Compound  Space group  Case  Functional  Remark  Result
cation–anion codoped Pca2₁ ZrO2 (Al on 3.12% of cation sites, F on 1.56% of anion sites)  -  stress-free, one quasi-random Zr31AlO63F cell, uniform polarization reversal with oxygen crossing the cation planes, through Pbcm  r²SCAN+rVV10  this method missed its lab check; real films switch at far lower fields  E_c,int from the path's maximum slope, forward direction 12.4 MV/cm; intrinsic switching field from the maximum slope of the energy path, backward 12.4 MV/cm
a shorted capacitor of wurtzite AlN (0001) between O-ended IrO2(100) electrodes  -  8 cation planes thick, rutile IrO2 strained to fit the film, single domain  LDA on r²SCAN+rVV10 geometries  the same calculation in HSE06 missed its lab check; an electrode reconstructed; an interface reacted  Φ_n (P pointing away from the interface) 3.11 eV; Φ_n (P pointing toward the interface) 2.87 eV; depth of the valence-band maximum below the electrode Fermi level (P away from the interface) 1.20 eV; p-type SBH (polarization into the interface) 1.44 eV
cation-deficient wurtzite Al0.67Sc0.33N with 6.25% of cation sites vacant to compensate Ge on 18.8% of cation sites  -  stress-free, one quasi-random Al20Sc16Ge9N48 cell, single domain  HSE06  not checked against measurements  piezoelectric constant e33 2.56 C/m²; piezoelectric constant e31 -0.47 C/m²; piezoelectric constant e15 -0.20 C/m²; substrate-clamped piezoelectric coefficient (e31,f) -1.98 C/m²
CH3/Pt(111)  -  1.29 nm² cell  RPBE//rev-vdW-DF2  at best metastable in rev-vdW-DF2; a forced packing, past saturation  mean adsorption energy (per adsorbate, negative for favorable adsorption) at a surface density of 11.7 nm⁻² -0.69 eV
Al/Ta co-doped tetragonal ZrO2 (P42/nmc) with 6.25% Al and 6.25% Ta on the cation sites  -  stress-free, one quasi-random Zr28Al2Ta2O64 cell  r²SCAN  not checked against measurements; the tetragonal cell is distorted, and is tetragonal only on average; the cell is held, and may deform if free  direction-averaged optical permittivity 4.95
one Sb atom on free-standing monolayer 1H-MoSe2 with two Se vacancies, one in each face and as close as they can be  -  -  rev-vdW-DF2 on r²SCAN+rVV10 geometries  not checked against measurements; leaving the opening costs more  permeation barrier across the sheet, referenced to the landing site 2.17 eV
the gas-phase reaction Hf(SiH3)4 → Hf(SiH3)3 + SiH3  -  -  a collision-limit estimate on r²SCAN-D4//PBE0-D3(BJ)  not checked against measurements  log10(k∞,max/s⁻¹) at 200 °C -8.1; log10(k∞,max/s⁻¹) at 300 °C -3.6; log10(k∞,max/s⁻¹) at 400 °C -0.4
hexagonal GaN  -  gallium self-interstitial (Ga_i), in its lowest form at each charge  r²SCAN  not checked against measurements  minimum eigenvalue of the elastic dipole tensor P(q = +1), electron chemical potential at the VBM (positive for a defect that expands the host) 15.0 eV; second-largest principal value of the elastic dipole tensor P_ij at q = +1 with the Fermi level at the valence band edge (positive sign for expansion) 21.9 eV; elastic dipole tensor, max. principal value (q = +1, E_F at VBM, > 0 for expansion) 37.1 eV
H-covered Si(001)-2×1  -  reaction Ge (second layer) + Si (top layer) → Ge (top layer) + Si (second layer) (direct exchange between the top two layers; the two bonded atoms swap places directly, with no adatom or vacancy to help), 2.36 nm² cell  HSE06-D3(BJ)//r²SCAN+rVV10 with a ωB97M-V cluster correction  not checked against measurements; a bare dimer is flat rather than buckled in some state  reaction energy, E(products) − E(reactants) 0.14 eV
CH3NC(CH2)NCH2* → CH3NCCH2* + CH2N* on Si-terminated NiSi2(111)  -  -  RPBE//rev-vdW-DF2  not checked against measurements  energy of reaction with all species adsorbed separately 0.18 eV
the aqueous equilibrium [Co(H2O)6]²⁺ + NH2OH ⇌ [Co(NH2OH)(H2O)5]²⁺ + H2O  -  ligand, in any protonation state: hydroxylamine  PBE0-D3(BJ)/SMD//B3LYP-D4 with 12 explicit outer waters  the same calculation in ωB97M-V/SMD missed its lab check; the method's mean absolute error on like measurements is 2.2 log units  log K for binding at 25 °C 5.0
InGaZnO4 (amorphous, low density, 5.53 g/cm³)  -  O atom (neighbours Zn at 1.84 Å (which has 4 O), Zn at 1.87 Å (4 O), In at 2.11 Å (5 O)), defect-free, quenched sample 3, 1 eV broadening, energy scale calibrated to ZnO's measured peak  r²SCAN with a full core hole  not checked against measurements; a learned potential made the glass  σ_peak (O K-edge absorption, 1st of 5 peaks) 0.82 Mb; oxygen K-edge photoabsorption cross section at peak 2 of 5 0.96 Mb; maximum cross-section of the 3rd of 5 peaks in the O K-edge absorption spectrum 0.64 Mb; absolute height of the 4th of 5 oxygen K-edge XAS peaks 0.44 Mb; absolute height of the 5th of 5 oxygen K-edge XAS peaks 0.48 Mb
Ni(Me-amd)2 adsorbed on Ni/Si-terminated NiSi(111) precovered with 2.6 Si per nm²  -  1.54 nm² cell, Me-amd: N,N'-dimethylacetamidinate  rev-vdW-DF2  this method missed its lab check on clean surfaces; the surface itself rearranges  adsorption energy E_ads (negative = bound) -3.66 eV; change in adsorption energy relative to the clean surface (positive = weaker binding) 1.21 eV
Dy/Ta co-substituted rutile TiO2 (1 Dy and 1 Ta per 8 f.u., each replacing one Ti)  -  lowest arrangement found, stress-free, space group Cm  r²SCAN+rVV10  not checked against measurements  largest oxygen shift from the ideal position 0.25 angstrom
amorphous indium gallium zinc oxide with an atomic ratio of In:Ga:Zn = 5:1:6  -  Zn atom (bonded to 4 O; 3.28 Å from the defect) at interstitial H (charge -1; as H on metal; nearest metals Ga at 1.6 Å, Ga at 2.4 Å, Zn at 2.4 Å, Zn at 2.9 Å and In at 3.2 Å)  HSE06 on r²SCAN geometries  such values missed their lab check; a learned potential made the glass; usually not the lowest form at this charge  zinc-67 quadrupolar coupling C_Q 21.8 MHz
substitutional P atom in the top layer of Ru(0001)  -  -  rev-vdW-DF2  -  perpendicular height of phosphorus measured from the outermost atoms of the clean surface -0.14 angstrom; off-centre displacement of the phosphorus atom 0.14 angstrom; shortest P–Ru distance 2.50 angstrom; QTAIM charge of P -0.35 e; largest host-lattice atomic displacement u_max 0.06 angstrom
substrate-free Hf0.5Zr0.5O2 film 6 cation layers thick, cut parallel to the (100) plane of the monoclinic P21/c crystal  -  Hf and Zr in alternate planes, at -3% biaxial strain, bare  one-shot HSE06 on r²SCAN+rVV10 orbitals and geometries  not checked against measurements; the k-mesh can miss a band edge  bulk-referenced electron affinity (average of the two surfaces) 2.67 eV
a stack of MoS2, WS2 and WS2 (bottom to top) in AbA CaC AbA stacking  -  sites lettered from the bottom, anions in capitals, strained to a common lattice  r²SCAN+rVV10  not checked against measurements  layer-projected weight of the conduction band minimum (CBM) on layer 2 from the bottom 0.00 %; layer-projected weight of the conduction band minimum (CBM) on layer 3 from the bottom 0.00 %
an O vacancy near the interface of amorphous HfO2 on amorphous InGaZn4O7  -  1.0 Å into the amorphous HfO2 from interface 1, at a site bonded to 2 Hf + 1 Zn  TASK  one site in one model; shallow levels aren't counted; the defect moves or rebonds away from this site; a lower structure may be missing  equilibrium charge state over the entire bandgap of amorphous InGaZn4O7 2 e
an isolated pair of neutral O and Tl atoms  -  lowest electronic state found, head-on collision, by centre-of-mass energy  scalar-relativistic LDA  not checked against measurements; lacks spin-orbit coupling, which matters here  minimum approach distance at an energy of 1 eV 1.485 angstrom; minimum approach distance at an energy of 3 eV 1.436 angstrom; minimum approach distance at an energy of 10 eV 1.324 angstrom; minimum approach distance at an energy of 30 eV 1.160 angstrom; minimum approach distance at an energy of 100 eV 0.931 angstrom; minimum approach distance at an energy of 300 eV 0.713 angstrom
amorphous In-Zn oxide (In:Zn = 2:1)  -  O atom (bonded to 2 In and 2 Zn at 2.01 to 2.32 Å), defect-free, quenched sample 1  HSE06 on r²SCAN geometries  such values missed their lab check; a learned potential made the glass  electric quadrupole coupling constant C_Q of the O-17 nucleus 2.73 MHz
Al(CH2CHCH2)I2* → AlI2* + CH2CHCH2* on Al/Co-terminated CoAl(110)  -  -  harmonic transition-state theory on r²SCAN+rVV10//rev-vdW-DF2  the same calculation in rev-vdW-DF2 missed its lab check on barriers; a bond is so stretched that an adsorbate may be little more than its pieces; only an estimate, as no saddle converged; the slab's lower magnetic state isn't used  log₁₀(k_−1/s⁻¹), reverse step, per site with θ = 1 for each reacting adsorbate, T = 300 °C 2.0
monoclinic HfO2  P21/c  Ru on Hf's site, net spin 1 μB at charge -1 and 0 μB at charge -2  r²SCAN  such energies were too low in their lab check  vertical transition energy for radiative electron capture, initial charge state -1 0.32 eV; vertical optical transition energy for electron ionization at q = -2 2.07 eV
cubic Laves phase Ir2Sc  -  r2SCAN structure  LAK + Boltzmann transport with a constant mean free path  not checked against measurements; the lattice has imaginary phonons at 295 K in one or more functionals  transverse orbital magnetoresistance Δρ/ρ at Bλ = 100 T nm (averaged over three axes) 4.2 %; transverse orbital magnetoresistance Δρ/ρ at Bλ = 1000 T nm (averaged over three axes) 94 %; orbital LMR at B × MFP = 100 T nm (mean of three axes) 1.3 %; orbital LMR at B × MFP = 1000 T nm (mean of three axes) 17 %